First-principles data

The 84 O atoms in amorphous In-Ga-Zn oxide (In:Ga:Zn = 1:3:6) (defect-free, quenched sample 6) was studied in r2SCAN (remark: not checked against measurements; a learned potential made the glass), where its mean initial-state O 1s BE shift from the all-site mean for the 6 sites with 1 In, 1 Ga and 1 Zn nearest neighbours equals -0.25 eV, its mean initial-state O 1s BE shift from the all-site mean for the 6 sites with 1 In, 1 Ga and 2 Zn nearest neighbours equals -0.01 eV and its mean initial-state 1s binding energy of the 9 O atoms bound to 4 Zn minus that of all O atoms equals -0.01 eV. The 13 O atoms (those within 4 Å of the defect) at an O vacancy (charge 0; the missing O was bonded to 2 Ga and 1 Zn; nearest metals Zn at 1.3 Å, Ga at 1.6 Å, Ga at 2.8 Å, Ga at 3.2 Å and Ga at 3.5 Å) in amorphous gallium zinc oxide with an atomic Ga:Zn ratio of 2:1 was studied in r2SCAN (remark: not checked against measurements; a learned potential made the glass; includes a lasting rearrangement of the glass), where its mean O 1s binding energy shift in the initial-state approximation, relative to the same atoms without the defect equals -0.03 eV.